PBEsol-1/2 on Ag 4d and Se 4p predicts that ordered AgGa0.5Al0.5Se2 in I-4 (shells: Ag 4d Se 4p) has a minimum direct gap minus fundamental gap from PBEsol-1/2 applied to the Ag 4d and Se 4p orbitals of 0.00 eV.